{"formula": "rhombohedral Ba3CeCrS6", "sg": "R-3c", "xc": "r2SCAN+rVV10", "magnitude of C_Q(Cr) [MHz]": 2.08, "maximum chromium nuclear quadrupole resonance (NQR) frequency [MHz]": 1.04, "electric field gradient V_zz at S [×10²¹ V/m²]": 5.43, "quadrupole asymmetry parameter for sulfur": 0.22, "magnitude of C_Q(S) [MHz]": 9.11, "maximum sulfur nuclear quadrupole resonance (NQR) frequency [MHz]": 4.59}
{"formula": "tetragonal HfLa2Pt4Si3", "sg": "P-4m2", "xc": "r2SCAN", "volume-normalised absorption cross-section of a small spherical particle in water over 400–700 nm [μm²/μm³]": 15, "volume-normalised absorption cross-section of a small spherical particle in water over 700–1350 nm [μm²/μm³]": 8.9}
{"formula": "orthorhombic Ga4O9Sb2", "sg": "Pbam", "xc": "r2SCAN shifted to the HSE06 gap", "RI (long-wavelength limit)": 1.98, "clamped-ion dielectric permittivity ε(∞)": 3.92, "index of refraction at 589 nm": 2.03, "birefringence in the long-wavelength limit": 0.031, "birefringence at 589 nm": 0.038, "Abbe number": 29}
{"formula": "monoclinic Ca2Pd3Sb2", "sg": "C2/m", "xc": "r2SCAN", "density of states at the Fermi level with spin-orbit coupling [per eV per atom]": 0.41}
{"formula": "monoclinic AlBi2Pd8", "sg": "C2/m", "xc": "r2SCAN", "electric field gradient V_zz at Al [×10²¹ V/m²]": -1.34, "quadrupole asymmetry parameter for aluminum": 0.42, "magnitude of C_Q(Al) [MHz]": 4.74, "maximum aluminum nuclear quadrupole resonance (NQR) frequency [MHz]": 1.38, "electric field gradient V_zz at Bi [×10²¹ V/m²]": -14.8, "quadrupole asymmetry parameter for bismuth": 0.42}
{"formula": "Ho3Au3Sb4", "sg": "I-43d", "xc": "r2SCAN", "average net Bader charge per Ho atom [e]": 1.72, "average net Bader charge per Au atom [e]": -1.19, "average net Bader charge per Sb atom [e]": -0.40}
{"formula": "Pd5BiSe2", "sg": "I4/mmm", "xc": "r2SCAN+rVV10", "real part of the dielectric function at 633 nm": 7.0, "imaginary part of the dielectric function at 633 nm": 22}
{"formula": "monoclinic Ag2GeHgS3Te", "sg": "Cm", "xc": "r2SCAN+rVV10", "electric field gradient V_zz at Te [×10²¹ V/m²]": -50.7, "quadrupole asymmetry parameter for tellurium": 0.64}